Crystal; Space group; Theory; Result
MnCu8Ga2; C2/m; r2SCAN meta-GGA; "n(Ga 4p) per atom summed over filled states 2.8; band center ε_4p − E_F of occupied Ga states -4.27 eV"
NiCo; C2/m, no. 12; r2SCAN meta-GGA; "ε_2 at 0.5 eV excluding the intraband (Drude) term 60; ε_2 at 0.75 eV excluding the intraband (Drude) term 50; ε_2 at 1 eV excluding the intraband (Drude) term 39; ε_2 at 1.25 eV excluding the intraband (Drude) term 29; ε_2 at 1.5 eV excluding the intraband (Drude) term 24; ε_2 at 2 eV excluding the intraband (Drude) term 20"
Mn2ZrS4; P4122; r2SCAN shifted to the HSE06 gap; "refractive index for 589 nm light polarised normal to the c axis 3.19; n (E ∥ c, λ = 589 nm) 3.16"
C7H5CuN4S; P21/c, no. 14; r2SCAN+rVV10; "energy above the hull (EAH) 295 meV atom⁻¹; cohesive energy per atom 5.00 eV per atom; calculated density 2.03 g cm⁻³"
Mg2AtBr3; P-3m1, no. 164; r2SCAN+rVV10; "energy above the hull (EAH) 19 meV atom⁻¹; calculated density 4.64 g cm⁻³; DFT+SOC formation energy -1.461 eV per atom"
CrMnSbF6; C2/c, no. 15; r2SCAN+U shifted to the HSE06 gap; "long-wavelength index of refraction 1.66; high-frequency relative permittivity 2.75; index of refraction n for 589 nm light 1.73; birefringence Δn at long wavelengths 0.095; birefringence at a wavelength of 589 nm 0.111; E_onset (direct absorption, α = 1/μm) 2.38 eV"
GaGe4V20S40; I-4, no. 82; r2SCAN shifted to the HSE06 gap; "computed E_onset − E_g 0.23 eV; E_onset (direct absorption, α = 10/μm) 1.22 eV; optical absorption coefficient for vertical transitions at a wavelength of 589 nm 15 per μm; limiting efficiency of a 0.5-micrometre-thick solar cell based on the direct absorption spectrum 23.6 %"
Al9Ni2Y3; Immm, no. 71; r2SCAN meta-GGA; E_f -0.55 eV per atom
HoIrF7; P21; r2SCAN meta-GGA; "non-4f contribution to the total magnetic moment 1 μB per formula unit; magnetization excluding 4f moments 0.092 T"
RuAc2O5; I4/m, no. 87; r2SCAN meta-GGA; "V_zz(Ac) 11.6 ×10²¹ V/m²; asymmetry parameter of the electric field gradient at Ac 0.98; V_zz(Ru) 29.1 ×10²¹ V/m²; asymmetry parameter of the electric field gradient at Ru 0.00; absolute value of eQV_zz/h at the ruthenium nucleus 324 MHz; max. NQR freq. (Ru) 97.2 MHz"
Ga6In12Ag; R-3, no. 148; r2SCAN meta-GGA; "V_zz(Ag) 7.84 ×10²¹ V/m²; asymmetry parameter of the electric field gradient at Ag 0.00; V_zz(Ga) 1.95 ×10²¹ V/m²; asymmetry parameter of the electric field gradient at Ga 0.72; absolute value of eQV_zz/h at the gallium nucleus 8.04 MHz; max. NQR freq. (Ga) 4.36 MHz"
SrRaPo2; R-3m, no. 166; r2SCAN+rVV10; volume per atom 44.4 Å3/atom